DFT results

| Formula | System | Method | Remark | Reaction energy to the fully separated products, referenced to the separated reactants [eV] |
|---|---|---|---|---|
| HfO$_2$ (amorphous, bare surface) | reaction Mo(PhEt)2 → Mo(PhEt)* + PhEt (Mo(PhEt)2 = bis(ethylbenzene)molybdenum), supercell area of 1.19 nm² | optB88-vdW//r²SCAN+rVV10 | not checked against measurements; one patch of a glass that a learned potential made | -0.84 |